Crystal & Symmetry & Case & Functional & E$_{strained}$ − E$_{unstrained}$ [meV atom⁻¹] & Axial stress under uniaxial loading (tensile positive) [GPa] \\
\hline
InGaZnO$_{4}$ & R3m, #160 & -1% uniaxial strain along [0001] & PET-OMat-S (machine-learned potential) & 0.611 & -1.610 \\
beta-Si$_{3}$N$_{4}$ & P6$_{3}$/m, #176 & +0.5% uniaxial strain along [0001] & DFT-PBE & 0.373 & 2.396 \\